zircon-type HfSiO4, Ni_Hf, growth conditions chosen to minimise the dopant's formation energy, chemical potentials of -1.31 eV (Ni) and -9.45 eV (Hf) referenced to the elements by r²SCAN with HSE06 band edges (remark: an unsure finite-size correction; not checked against measurements) → formation energy with Fermi level at valence band top (charge -3) 14.36 eV, formation energy with Fermi level at valence band top (charge -4) 21.72 eV
rhombohedral AlLaO3, P_La, growth conditions chosen to minimise the dopant's formation energy, chemical potentials of -0.06 eV (P) and -3.85 eV (La) referenced to the elements by r²SCAN with HSE06 band edges (remark: not checked against measurements) → formation energy with Fermi level at valence band top (charge +2) -0.42 eV, formation energy with Fermi level at valence band top (charge 0) 4.05 eV, formation energy with Fermi level in mid gap 4.05 eV
rhombohedral Bi2Se3 (space group R-3m), interstitial C, in the growth that favours it most, with chemical potentials relative to the elements of 0 eV for C by r²SCAN+rVV10 with HSE06 band edges (remark: a lower state may be missing; not checked against measurements) → formation energy with Fermi level at valence band top (charge -2) 5.78 eV, formation energy with Fermi level in mid gap 4.19 eV